According to PBEsol, HfPb5C3Ge3 (space group P3m1, trigonal) (under 2 GPa) has a volume of 21.6 Å³/atom.
According to PBEsol, Sn3SSeTe (space group P3m1, trigonal) has a lowest optical phonon at the zone centre (negative if imaginary) of 25.05 cm⁻¹.
At the PBE level, a two-dimensional (2D) nanosheet of WSeTe (under an in-plane biaxial strain of +0.8%) (remark: doubtful) shows an ionization potential of 5.30 eV.
At the MS2 level, Ta2WCo9 (space group R3m, rhombohedral) (remark: doubtful: it includes the strain energy of another functional's geometry) shows a formation energy of -0.20 eV/atom.